First-principles data

C10H9ClO3 (space group P-1) | r²SCAN+rVV10 shifted to the HSE06 gap | Abbe number 8.2
C14H10CdN6S2 (space group P-1) | r²SCAN+rVV10 shifted to the HSE06 gap | Abbe number 6.9
CsRbAs2S4 (space group C2) | r²SCAN+rVV10 shifted to the HSE06 gap | Abbe number 7.1
C26H42Si2 (space group P-1) | r²SCAN+rVV10 shifted to the HSE06 gap | Abbe number 6.4